First-principles data

| crystal | symmetry | system | functional | remark | result |
|---|---|---|---|---|---|
| VIr3 | Pm-3m | (111) surface, 11.0 Å film | DFT-PBEsol | - | density of states within about 0.2 eV of the Fermi energy 0.838 states/eV per atom |
| NbWS2Se2 | P3m1 | neutral Se vacancy (next to 3 W), 24-atom cell, from the pure elements | MACE-MPA-0 (machine-learned potential) | doubtful: it includes the strain energy of another functional's geometry | defect formation energy 2.36 eV |
| ordered NbAs₀.₂₅P₀.₇₅ | C2 | - | DFT-PBE | - | atomic volume 16.4 Å^3/atom |
| AgCl | - | (110) film, about 10 Å thick | PBE+D3(BJ) | - | calculated E_gap 0.92 eV |
| NbWS₂Te₂ | P-6m2 | P-for-S substitution, 25% P | DFT (LDA) | - | density of states within about 0.4 eV of the Fermi energy 0.672 states/eV per atom |
| GeSb₂SeTe₃ | R3m | freestanding sheet, 2 layers | rev-vdW-DF2 | doubtful | work function φ 5.24 eV |
| PtNiGeSi(010) | Pmc2₁ | 11.8 Å film | MACE-MPA-0 (machine-learned potential) | - | surface energy γ 1.46 J/m2 |
| Mo₃CrN₄(10-10) | P-3m1 | 12.2 Å film | RPBE | doubtful | work function φ 4.39 eV |
| CuAl2-type Ta2Ni | I4/mcm | (101) surface, 9.6 Å film | DFT-PBE | - | surface energy γ 2.74 J/m2 |
| SnSiGeN4 | P21/m | - | MACE-MPA-0+D3(BJ) (machine-learned potential) | - | atomic volume 13.1 Å^3/atom |
| Al₃P₂As | P1 | neutral native Al interstitial, 24-atom cell | DFT-PBE | doubtful | total magnetic moment per cell 0.097 Bohr magnetons; largest atomic spin magnetic moment 0.002 Bohr magnetons |
| copper (Cu) | - | (111) surface plane, 4.1 Å film | PBE+D3 | - | density of states within about 0.2 eV of the Fermi energy 0.343 states/eV per atom |
| Mg₃Se₂S | Cmc2₁ | - | DFT-PBEsol | - | atomic volume 24.9 Å^3/atom |
| MgZn₃Ge₂Si₂N₈ | P1 | - | PET-OMat-S (machine-learned potential) | - | heat of formation -0.64 eV/atom |
| Cs2FI | P4/mbm | - | SCAN | - | direction-averaged hole mass m_h (harmonic mean) 0.901 m0 |
| HfTeSe | P3m1 | - | DFT (r2SCAN) | doubtful: it includes the strain energy of another functional's geometry | formation energy referenced to the P-3m1 phases of HfSe₂ and HfTe₂ 7.285 meV atom⁻¹ |